Computed values

| compound | symmetry | case | method | remark | result |
|---|---|---|---|---|---|
| Al6NiZn2 | #157 | point defect Ni_Al× (4-fold site), supercell size: 27 atoms, reference: pure elements | LDA | doubtful: it includes the strain energy of another functional's geometry | formation energy -0.12 eV |
| Ba2O9V3 | #4 | - | PBEsol+DMFT | - | largest lasting moment of a d shell in the paramagnet 0.993 μB; largest instantaneous moment of a d shell 1.578 μB |
| AgNi2Zr2 | #127 | point defect Cu_Ni, substitution level 1/12 | PBEsol | - | density of states within about 0.4 eV of the Fermi level 0.756 states/eV per atom |
| Au4Al | I4/m | - | r2SCAN | - | density of states within about 0.4 eV of the Fermi level 0.264 states/eV per atom |
| cadmium hexafluorozirconate (CdZrF6) | #225 | (001) face, slab thickness = 16.9 Å | MACE-MPA-0+D3(BJ) (machine-learned potential) | - | surface energy 0.39 J/m2 |
| I6Li2Te | #148 | two-dimensional structure, 2-layer slab | r2SCAN+rVV10+SOC | - | hole mass (harmonic mean over directions) 1.819 m_e |
| AsBiPSbSc4 | #74 | - | PBEsol | - | formation energy -1.12 eV/atom |
| Bi2O2S3Sr2 | #12 | - | HSE06 | - | lattice constant a 13.14 Å; lattice constant b 3.975 Å; lattice constant c 9.561 Å; density 5.818 g/cm³; mean distance to the nearest neighbour 2.393 Å; β of the conventional cell 124.5 ° |
| H2Na6SeTe | #225 | - | PBEsol+D3(BJ) | - | formation energy -0.79 eV/atom |
| CHf2N4 | #164 | (11-20) face, slab thickness = 8.8 Å | LAK | doubtful: it includes the strain energy of another functional's geometry | surface energy 1.48 J/m2 |
| In5GaTeSe5 | Cm | sheet, 2 layers | rVV10 | - | electron effective mass 0.13 m_e |
| Ca3Ag3As2Sb | P31m | Au substituting for Ag, 1 in 18 | MACE-MPA-0 (machine-learned potential) | - | substitution energy -0.14 eV |